Calculated properties

rhombohedral Li$_4$NiHg$_2$Sn (R3m, #160)
functional: PBEsol
density of states within about 0.2 eV of the Fermi level: 0.335 states/eV per atom
shear modulus (Hill average): 27.43 GPa
Young's modulus (Hill average): 72.31 GPa
elastic constant C11: 120.5 GPa
elastic constant C12: 44.43 GPa
elastic constant C13: 35.67 GPa